At the DFT-HSE06 level, ordered Ta0.75Nb0.25 (#63) shows a density of states within about 0.2 eV of the Fermi level of 1.045 states/eV per atom. According to WC, In2O (P-3m1) has a density of states within about 0.2 eV of the Fermi level of 0.190 states/eV per atom and a mean Fermi velocity of 6.520 10⁵ m/s. At the N12 level, Pb7Sn2Si (#8) shows a density of states within about 0.2 eV of the Fermi level of 0.241 states/eV per atom. According to PBEsol+SOC, NbGe2O6 (#162) has a density of states within about 0.2 eV of the Fermi level of 0.356 states/eV per atom. According to DFT-PBEsol, Pt6CrMo (#123) has a density of states within about 0.2 eV of the Fermi level of 0.909 states/eV per atom, a spin polarisation near the Fermi level of 45.77 %, a largest spin moment on one atom of 3.115 μB, a magnetocrystalline anisotropy per volume (positive for an easy axis) of 0.865 MJ/m³ and an orbital moment of the most magnetic element of 0.094 μB. At the DFT-HSE06 level, GaSnBi (I4mm) (-1% biaxial strain in the (100) plane) shows a density of states within about 0.2 eV of the Fermi level of 0.391 states/eV per atom, a mean Fermi velocity of 13.25 10⁵ m/s, an energy relative to the unstrained cell of 1.205 meV/atom and a mean in-plane stress, positive in tension of -0.872 GPa. At the HSE12+SOC level, GaInPt (#129) shows a density of states within about 0.2 eV of the Fermi level of 0.319 states/eV per atom. At the r2SCAN+SOC level, PtNiTi2 (#25) (at 2 GPa) shows a density of states within about 0.2 eV of the Fermi level of 0.957 states/eV per atom and a mean Fermi velocity of 2.864 10⁵ m/s. At the DFT-PBEsol level, MoTaCr2C4 (#25) (+1.5% uniaxial strain along [010]) shows a density of states within about 0.2 eV of the Fermi level of 0.473 states/eV per atom, an energy relative to the unstrained cell of 4.592 meV/atom and a uniaxial stress, positive in tension of 10.53 GPa. According to DFT-r2SCAN, CuAu7 (#69) has a density of states within about 0.2 eV of the Fermi level of 0.266 states/eV per atom, a shear modulus (Hill average) of 18.27 GPa, a Young's modulus (Hill average) of 52.72 GPa, a Poisson's ratio (Hill average) of 0.443, a longitudinal speed of sound in a polycrystal of 3.169 km/s and a transverse speed of sound in a polycrystal of 1.015 km/s. According to DFT-r2SCAN, NiPt4Fe5 (#123) (-1.5% uniaxial strain along [001]) has a density of states within about 0.2 eV of the Fermi level of 0.682 states/eV per atom, a spin polarisation near the Fermi level of -60.87 %, a largest spin moment on one atom of 3.273 μB and a uniaxial stress, positive in tension of -2.666 GPa. At the DFT (LDA) level, GaAg3Sr4 (#25) shows a density of states within about 0.2 eV of the Fermi level of 0.587 states/eV per atom. At the DFT-r2SCAN level, Ni2Fe3 (#164) shows a density of states within about 0.2 eV of the Fermi level of 0.576 states/eV per atom, a spin polarisation near the Fermi level of -51.85 % and a largest spin moment on one atom of 3.072 μB. In experiments on Fe0.6Ni0.4 (alloy, Fm-3m), the ordered moment is 2.44 μB (polycrystal, for Fe, 298 K, disordered, neutron scattering). According to DFT-PBEsol, InTi2N (#194) (-1.6% uniaxial strain along [1-100]) has a density of states within about 0.2 eV of the Fermi level of 0.520 states/eV per atom, an energy relative to the unstrained cell of 2.451 meV/atom and a uniaxial stress, positive in tension of -3.629 GPa. According to TM, ZnCoRhTa (#216) (+3.6% biaxial strain in the (110) plane, other dimensions held) has a density of states within about 0.2 eV of the Fermi level of 0.416 states/eV per atom, a mean Fermi velocity of 3.021 10⁵ m/s, a spin polarisation near the Fermi level of 91.25 % and a largest spin moment on one atom of 1.051 μB. At the DFT (LDA) level, Al6Ga2Mn (#189) (-2% uniaxial strain along [0001]) shows a density of states within about 0.2 eV of the Fermi level of 0.303 states/eV per atom. At the MS2 level, BaCaNb2O6 (P4/mmm) shows a density of states within about 0.2 eV of the Fermi level of 0.253 states/eV per atom. According to DFT-HSE06, Pd2BiTe (P-6m2) (+2.4% uniaxial strain along [1-100]) has a density of states within about 0.2 eV of the Fermi level of 0.383 states/eV per atom, a mean Fermi velocity of 6.501 10⁵ m/s, an energy relative to the unstrained cell of 1.705 meV/atom and a uniaxial stress, positive in tension of 1.230 GPa. At the DFT-PBEsol level, Al2RuRh4Cr (#123) shows a density of states within about 0.2 eV of the Fermi level of 0.771 states/eV per atom, a spin polarisation near the Fermi level of -3.17 %, a largest spin moment on one atom of 2.064 μB, a magnetocrystalline anisotropy (positive for an easy axis) of -0.036 meV/atom, a magnetocrystalline anisotropy per volume (positive for an easy axis) of -0.433 MJ/m³ and an orbital moment of the most magnetic element of 0.008 μB. At the SG4 level, ZrHf3Si3Ge (Pm) shows a density of states within about 0.2 eV of the Fermi level of 0.272 states/eV per atom. According to AM05, Al3Ag2 (#139) has a density of states within about 0.2 eV of the Fermi level of 0.243 states/eV per atom. According to r2SCAN+D3(BJ), Hg2ZnSSe2 (#156) (at 6 GPa) has a density of states within about 0.2 eV of the Fermi level of 0.369 states/eV per atom. At the DFT-r2SCAN level, Al5CuIrNb (#156) shows a density of states within about 0.2 eV of the Fermi level of 0.442 states/eV per atom. According to DFT-r2SCAN, Ti5Al2C2N (R-3m) has a density of states within about 0.2 eV of the Fermi level of 0.393 states/eV per atom. At the WC level, Pb2LaNaO6 (#123) shows a density of states within about 0.2 eV of the Fermi level of 0.208 states/eV per atom. According to SCAN, AlPtCoTi (#216) has a density of states within about 0.2 eV of the Fermi level of 0.197 states/eV per atom, a mean Fermi velocity of 2.771 10⁵ m/s, a spin polarisation near the Fermi level of 69.94 % and a largest spin moment on one atom of 1.705 μB. At the DFT-r2SCAN level, ordered Hf0.5Ti0.5MoSi2 (#25) (at 3 GPa) shows a density of states within about 0.2 eV of the Fermi level of 0.410 states/eV per atom. According to DFT-r2SCAN, ZnV4C2As (#187) has a density of states within about 0.2 eV of the Fermi level of 0.517 states/eV per atom, a shear modulus (Hill average) of 120.8 GPa, a Young's modulus (Hill average) of 296.8 GPa, an elastic constant C11 of 340.8 GPa, an elastic constant C12 of 86.09 GPa and an elastic constant C13 of 123.1 GPa. According to OFR2, AuPdV (#47) (+2% uniaxial strain along [001]) has a density of states within about 0.2 eV of the Fermi level of 0.758 states/eV per atom. According to DFT-HSE06, Cu3Ag3Co2 (#38) has a density of states within about 0.2 eV of the Fermi level of 0.202 states/eV per atom, a spin polarisation near the Fermi level of 4.35 % and a largest spin moment on one atom of 2.242 μB. At the v2-sregTM level, Ba2PdNiSb2 (P-6m2) (+2.4% biaxial strain in the (0001) plane, other dimensions held) shows a density of states within about 0.2 eV of the Fermi level of 0.776 states/eV per atom, a spin polarisation near the Fermi level of -33.32 % and a largest spin moment on one atom of 0.344 μB. According to DFT (LDA), Ag (Fm-3m) (-1.5% biaxial strain in the (111) plane) has a density of states within about 0.2 eV of the Fermi level of 0.252 states/eV per atom and a mean Fermi velocity of 14.56 10⁵ m/s.